DFT results

| compound | symmetry | case | expt. | functional | remark | result |
|---|---|---|---|---|---|---|
| Cs2TeO4 | Pnma | - | - | r2SCANh, of the electrons alone, at long wavelengths | - | n_max − n_min 0.021; refractive index 1.612 |
| BaPdPtSb2 | I4/mmm | - | - | DFT-r2SCAN | - | magnetic moment 0.00 μB per atom |
| Bi2MgMnO6 | P21/c | (1 1 -2) surface plane | - | DFT-r2SCAN | may be polar | specific surface energy 1.14 J/m^2 |
| K3GdI6 | P21/c | - | - | a symmetry test for piezoelectricity | - | max. k_t² 0.0 %; largest d33 over all crystal orientations 0.0 pC/N; absolute value of the piezoelectric charge constant d33 along the c axis 0.0 pC/N; e33,max 0.00 C/m2; maximum effective transverse piezoelectric coefficient e31,f 0.00 C/m2; maximum piezoelectric voltage constant g33 0.0 mV m/N |
| CuIn2PS2 | I-4m2 | - | - | Boltzmann equation in r2SCAN | - | wave-like tunneling fraction of the lattice thermal conductivity at room temperature from the Boltzmann transport equation with r2SCAN 1.19 %; lattice thermal conductivity anisotropy κ_max/κ_min at room temperature (r2SCAN) 1.34; r2SCAN phonon thermal conductivity κph in the direction of poorest heat conduction at room temperature 6.51 W/(m K); r2SCAN average phonon linewidth-to-frequency ratio at room temperature 1.9 %; isotropic average of the lattice thermal conductivity tensor at room temperature (Boltzmann transport, r2SCAN meta-GGA) 7.99 W/(m K) |
| Ca2CdN2 | I4/mmm | - | - | DFT-r2SCAN | - | volumetric mass density 4.28 g/cc; decomposition energy ΔEd (compound minus competing phases) 4 meV/atom; cohesive energy Ec 3.65 eV/atom |
| HfWO4 | I41/amd | temperature: 300 | - | Boltzmann equation in the hybrid HSE06 | without scattering by spins | direction-averaged lattice thermal conductivity κ_lat at room temperature from the HSE06 phonon BTE 16.22 W/(m K); lowest directional lattice thermal conductivity at room temperature from the Boltzmann transport equation with HSE06 15.86 W/(m K); max-to-min anisotropy ratio of the phonon thermal conductivity at room temperature from HSE06 BTE calculations 1.03 |
| L21 Cu2MnAl | - | - | - | G0W0@PBEsol | - | PBEsol+G0W0 quasiparticle lifetime of electrons 2 eV above the Fermi level 2.5 fs; electron IMFP at 2 eV from PBEsol-based G0W0 1.7 nm; electron IMFP at 5 eV from PBEsol-based G0W0 1.3 nm; G0W0/PBEsol hot-hole lifetime at 2 eV 5.8 fs; PBEsol+G₀W₀ inelastic mean free path (IMFP) of 2 eV holes 1.1 nm; PBEsol-based G₀W₀ electron inelastic mean free path ratio (majority over minority spin) at 2 eV 11.8 |
| RbTiTaO5 | Pnma | - | - | DFT-HSE06 | - | calculated band-gap energy 4.81 eV |
| rhombohedral Bi | R-3m | - | - | r2SCAN+D4, with independent particles | - | film k at 193 nm 1.28; thin-film refractive index (n) at λ = 193 nm 0.93 |
| Nb4H3Se2S6 | P63/mmc | - | - | r2SCAN+rVV10 | - | ΔHf -1.02 eV/atom |
| Y4ZrN5 | I4/m | - | - | DFT-r2SCAN | - | magnetic moment 0.00 μB per atom |
| Cu2MgSiSeS3 | Cm | - | - | DFT-r2SCAN | - | ΔHf -0.79 eV/atom |
| SbAs3Se6 | P21/m | - | - | AMSET without the carriers' screening of phonons (r2SCAN's bands fitted to HSE06's, with spin-orbit coupling) | - | fraction of electron scattering due to polar phonons in the pure crystal at 600 K 93 %; thermoelectric power factor (PF) anisotropy ratio, best/worst axis, with electron doping optimised for the best axis (AMSET, T = 600 K) 19.5; peak n-type thermoelectric power factor S²σ at 600 K along the most favorable axis, from AMSET 15.5 μW/(cm K²); electrical conductivity σ calculated with AMSET for 10¹⁹ cm⁻³ electron doping at 600 K 47 S/cm; μn from AMSET at 600 K and 10¹⁹ electrons/cm³ 30 cm²/(V s) |
| zinc-blende CdTe | F-43m | - | - | r2SCAN with the gap of HSE06, with independent particles | - | film k at 193 nm 1.95; thin-film refractive index (n) at λ = 193 nm 2.01; thickness for OD 3 at 193 nm 54 nm |
| Cu3Se2S | Cmcm | - | - | DFT-r2SCAN | - | magnetic moment 0.00 μB per atom |
| SrCuSbOSe2 | P21/m | (1 1 -1) surface plane | - | r2SCAN+rVV10 | - | specific surface energy 0.56 J/m^2 |
| CdIn2GeN4 | Pmn21 | - | - | DFT-r2SCAN | - | volumetric mass density 6.80 g/cc; decomposition energy ΔEd (compound minus competing phases) -3 meV/atom; cohesive energy Ec 3.70 eV/atom |
| murdochite-type Ni6MnO8 | - | - | - | Boltzmann equation in r2SCAN+U | - | κC/(κP + κC) at room temperature (r2SCAN+U phonon BTE) 2.94 %; average frequency-normalised phonon broadening at room temperature at the r2SCAN+U level 1.6 % |
| Dy2(CN2)3 | C2/m | - | - | r2SCAN+rVV10 | - | cell volume per atom 12.5 Å³/atom |
| Mg2GeO4 | Pnma | - | density = 4.04 g/cm³ (olivine) | DFT-r2SCAN | - | volumetric mass density 4.04 g/cc; decomposition energy ΔEd (compound minus competing phases) 18 meV/atom; cohesive energy Ec 5.22 eV/atom |
| NaZn4Sb3 | P63/mmc | (20-23) surface plane | - | DFT-PBEsol | perhaps lowered by a distortion | specific surface energy 0.38 J/m^2 |
| CuGaTeS | Cc | - | - | strained cells' levels (r2SCAN, without spin-orbit coupling) | - | deformation potential constant for holes 2.1 eV |
| Zr4N | P2/m | - | - | DFT-r2SCAN | - | incompressibility 124 GPa |